Calculated properties

Formula & System & Theory & Remark & N$_{contacts}$/A for Zr(film)–Ni(electrode) [per nm²] & Length of the shortest contact between zirconium in the film and nickel in the electrode [Å] & Average Zr(film)–Ni(electrode) contact distance [Å] \\
\hline
ferroelectric orthorhombic (Pca2_1) Hf$_{0.5}$Zr$_{0.5}$O$_{2}$(111) sandwiched between short-circuited Ni(111) electrodes & 6 cation planes thick, ordered alloy, fcc Ni strained to fit the film, abrupt single-domain model, polarization counted from cubic fluorite, at the interface that the polarization points toward & r²SCAN+rVV10 & not checked against measurements & 17.7 & 2.88 & 3.09 \\